DFT results

With r2SCAN meta-GGA, we obtain for LiTlF4 [I41/a] a fluorine electric field gradient (Vzz) of -8.09 ×10²¹ V/m² and an asymmetry parameter η of the F EFG tensor of 0.81.
Calculations on Al6 Mo1 Ti1 [P4/mmm] with r2SCAN meta-GGA yield a titanium electric field gradient (Vzz) of -2.55 ×10²¹ V/m², an asymmetry parameter η of the Ti EFG tensor of 0.00, a magnitude of the Ti quadrupole coupling constant of 15.2 MHz, a max. NQR freq. (Ti) of 3.26 MHz, a molybdenum electric field gradient (Vzz) of -14.4 ×10²¹ V/m² and an asymmetry parameter η of the Mo EFG tensor of 0.00.
Calculations on Au1 Cu2 Mg3 Y3 [P-62m] with r2SCAN meta-GGA yield a copper electric field gradient (Vzz) of 2.54 ×10²¹ V/m², an asymmetry parameter η of the Cu EFG tensor of 0.00, a magnitude of the Cu quadrupole coupling constant of 13.5 MHz and a max. NQR freq. (Cu) of 6.76 MHz.
With r2SCAN+rVV10, we obtain for C14H14F3NO2 [P-1] a nitrogen electric field gradient (Vzz) of -8.30 ×10²¹ V/m², an asymmetry parameter η of the N EFG tensor of 0.17, a magnitude of the N quadrupole coupling constant of 4.10 MHz and a max. NQR freq. (N) of 3.25 MHz.
Calculations on Br8 Li2 Sn1 Th1 [P-1] with r2SCAN+rVV10 yield a lithium electric field gradient (Vzz) of 0.079 ×10²¹ V/m², an asymmetry parameter η of the Li EFG tensor of 0.57, a magnitude of the Li quadrupole coupling constant of 0.076 MHz, a max. NQR freq. (Li) of 0.040 MHz, a thorium electric field gradient (Vzz) of 19.1 ×10²¹ V/m² and an asymmetry parameter η of the Th EFG tensor of 0.42.
With r2SCAN+rVV10, we obtain for K1 Lu1 Po2 [P6_3/mmc] a potassium electric field gradient (Vzz) of -1.15 ×10²¹ V/m², an asymmetry parameter η of the K EFG tensor of 0.00, a magnitude of the K quadrupole coupling constant of 1.68 MHz, a max. NQR freq. (K) of 0.839 MHz, a lutetium electric field gradient (Vzz) of -0.82 ×10²¹ V/m² and an asymmetry parameter η of the Lu EFG tensor of 0.00.
With r2SCAN+U, we obtain for Ca2 Fe1 O4 [I4_1/acd] a calcium electric field gradient (Vzz) of -3.13 ×10²¹ V/m², an asymmetry parameter η of the Ca EFG tensor of 0.82, a magnitude of the Ca quadrupole coupling constant of 3.09 MHz, a max. NQR freq. (Ca) of 0.614 MHz, an iron electric field gradient (Vzz) of -0.10 ×10²¹ V/m² and an asymmetry parameter η of the Fe EFG tensor of 0.00.
Calculations on Co1 Ni1 [C2/m] with r2SCAN meta-GGA yield a cobalt electric field gradient (Vzz) of 1.02 ×10²¹ V/m², an asymmetry parameter η of the Co EFG tensor of 0.45, a magnitude of the Co quadrupole coupling constant of 10.4 MHz, a max. NQR freq. (Co) of 2.18 MHz, a nickel electric field gradient (Vzz) of 0.46 ×10²¹ V/m² and an asymmetry parameter η of the Ni EFG tensor of 1.
With r2SCAN+rVV10, we obtain for Ba6 N1 S1 Sn2 [Fm-3m] a sulfur electric field gradient (Vzz) of 0.00 ×10²¹ V/m².
Calculations on RhVO4 [Cmcm] with r2SCAN meta-GGA yield a rhodium electric field gradient (Vzz) of -3.97 ×10²¹ V/m², an asymmetry parameter η of the Rh EFG tensor of 0.15, a vanadium electric field gradient (Vzz) of 3.28 ×10²¹ V/m², an asymmetry parameter η of the V EFG tensor of 0.05, a magnitude of the V quadrupole coupling constant of 4.12 MHz and a max. NQR freq. (V) of 0.883 MHz.
With r2SCAN meta-GGA, we obtain for Ti2MnPt9 [P4/mmm] a titanium electric field gradient (Vzz) of -0.20 ×10²¹ V/m², an asymmetry parameter η of the Ti EFG tensor of 0.01, a magnitude of the Ti quadrupole coupling constant of 1.20 MHz, a max. NQR freq. (Ti) of 0.257 MHz, a manganese electric field gradient (Vzz) of 0.90 ×10²¹ V/m² and an asymmetry parameter η of the Mn EFG tensor of 0.11.
With r2SCAN meta-GGA, we obtain for Fe2Rh5ZnB2 [P4/mbm] a boron electric field gradient (Vzz) of 0.44 ×10²¹ V/m², an asymmetry parameter η of the B EFG tensor of 0.40, a magnitude of the B quadrupole coupling constant of 0.434 MHz and a max. NQR freq. (B) of 0.223 MHz.